ReZrSi (111) (#129)
functional: r2SCAN
workfunction: 4.4 eV

Sc3P (Cmcm), (041) surface
functional: PBEsol
workfunction: 3.4 eV

GaIr5Ti2 (201) (#123)
functional: r2SCAN
workfunction: 5.0 eV

NiCo (001) (#51)
functional: PBEsol
workfunction: 5.0 eV

TaB (tantalum monoboride) (#225), (100) slab
functional: r2SCAN
workfunction: 4.9 eV
measured: TaB (Cmcm): work function 2.9 eV

Ir2ErCa (001) (#123)
functional: r2SCAN
workfunction: 2.2 eV

PaNi2OsBe2 (Cmmm), (221) surface, no spin
functional: r2SCAN
workfunction: 4.2 eV

Ni2CoHoB2 (111) (#65), no spin
functional: LDA
workfunction: 4.4 eV

W9Nb (103) (#10)
functional: r2SCAN
workfunction: 4.8 eV

Zr3W2GaC4 (P63/mmc), (21-30) surface
functional: r2SCAN
workfunction: 3.6 eV

Sc6In2O (Fm-3m), (111) surface
functional: r2SCAN
workfunction: 3.8 eV

TlSe (thallium monoselenide) (#225), (210) slab
functional: r2SCAN+rVV10
workfunction: 4.8 eV

MgZr3N (Pm-3m), (221) surface
functional: r2SCAN
workfunction: 3.7 eV

Ga3Hf4Lu2N3 (110) (#63)
functional: r2SCAN
workfunction: 3.1 eV

Co2Cr2Th4Si6CSe2 (001) (#139)
functional: r2SCAN
workfunction: 4.7 eV

Ga3Zr4Lu2N3 (010) (#63)
functional: r2SCAN
workfunction: 3.5 eV

Zr6In2N (Fm-3m), (111) surface
functional: r2SCAN
workfunction: 4.0 eV

GaTa2Zr2B6 (11-28) (#187)
functional: r2SCAN
workfunction: 4.0 eV

ErZrIr6 (P4/mmm), (111) surface
functional: r2SCAN
workfunction: 4.2 eV

Ni11Ta12B10 (11-20) (#187), no spin
functional: r2SCAN
workfunction: 4.5 eV

Co2ZrSi2 (001) (#139), no spin
functional: r2SCAN
workfunction: 3.5 eV

Ga2Ir3Lu (21-31) (#191)
functional: PBEsol
workfunction: 4.6 eV

Zr3P (130) (#86)
functional: r2SCAN
workfunction: 3.4 eV

Hf3P (100) (#82)
functional: r2SCAN
workfunction: 3.5 eV